* CdMnSeTe (R3m), (11-20) surface, 4.4 Å film: PBEsol (remark: not the ground state) net magnetization 1.25 μB per atom
* CoFe, thin (100)-oriented layer, about 8 Å thick, with Pt for the outermost Fe: r2SCAN net magnetization 2.01 μB per atom
* MgFeF₄ (Cmmm), (100) surface, 10.0 Å film: PBE net magnetization 0.67 μB per atom
* Co (Fm-3m), (001) surface, 15.6 Å film: vdW-DF-cx net magnetization 1.62 μB per atom
* TiHf₂NbO₈ (Pmmm): revPBE net magnetization 0.05 μB per atom
* Fe₃CoB₂ (Fmm2), (110) surface, 3.5 Å film: r2SCAN net magnetization 1.43 μB per atom
* HfVO₄ (P2₁): r2SCAN net magnetization 0.17 μB per atom
* L12 Ni3Fe (Pm-3m): PBE net magnetization 1.21 μB per atom [measured: saturation moment per atom = 1.22 μB (single crystal, 300 K, atomically ordered, volume magnetization)]
* MnSbS2Br (C2/m), (010) surface, 7.6 Å film: PBE net magnetization 1.00 μB per atom
* HfTiNb₄Mn₂P₄ (Pm): PBE net magnetization 0.34 μB per atom
* FePd (R3̄m), (112̄0) surface, 5.4 Å film: PBE net magnetization 1.67 μB per atom
* MgCuO₃ (R3̄), (0001) surface, 18.2 Å film: r2SCAN net magnetization 0.20 μB per atom
* CdCl2-type MnCl₂, two-dimensional structure, 2 layers: PBEsol (remark: not the ground state) net magnetization 1.67 μB per atom
* CaMnFeAs₂ (I4̄m2): LDA net magnetization 0.48 μB per atom
* CuAl2-type FeSn₂: r2SCAN (remark: not the ground state) net magnetization 0.59 μB per atom
* EuZn₃ (Fm3̄m): PW91 net magnetization 1.70 μB per atom
* tolbachite (CuCl₂), two-dimensional structure, 3 layers: PBE net magnetization 0.33 μB per atom
* Co₁₀AgPd₃ (Pm): PBE net magnetization 1.29 μB per atom
* LaMn₂Si₂ (I4/mmm), (101) surface, 7.4 Å film: BLYP net magnetization 0.81 μB per atom
* L10 FePt (P4/mmm), (110) surface, 11.4 Å film: PBE net magnetization 1.65 μB per atom
* BiI3-type VBr₃, two-dimensional structure, 2 layers: r2SCAN net magnetization 0.50 μB per atom
* Ni2MnGa (I4/mmm), (100) surface, 5.6 Å film: PBEsol net magnetization 1.07 μB per atom
* HfTiVMoO₈ (P2): PBEsol net magnetization 0.22 μB per atom
* LiNiO₂ (C2/m), (100) surface, 7.1 Å film: PBEsol net magnetization 0.25 μB per atom
* CoCuAl (F-43m), (110) surface, 3.9 Å film: PBEsol net magnetization 0.22 μB per atom
* MnPd₄Zn (P2₁/m), (010) surface, 4.1 Å film: r2SCAN (remark: not the ground state) net magnetization 0.83 μB per atom
* Cs2TlFeF6 (Fm-3m): PBE net magnetization 0.50 μB per atom
* RhCo2 (P-3m1), (10-10) surface, 9.0 Å film: PBEsol net magnetization 1.37 μB per atom
* MnGe (P2₁3), (001) surface, 7.1 Å film: r2SCAN net magnetization 1.49 μB per atom
* HfZr₂VSe₈ (C2/m), two-dimensional structure, 2 layers: LDA net magnetization 0.09 μB per atom
* CrTaSe₄ (Pmn2₁): rev-vdW-DF2 net magnetization 0.45 μB per atom
* KMnP (P4/nmm): PBE (remark: not the ground state) net magnetization 0.55 μB per atom